r2SCAN meta-GGA gives AlZrPt2 in Pnma a D(E_F) with spin-orbit interaction of 0.30 per eV per atom and an E_coh (SOC) of 5.99 eV atom⁻¹.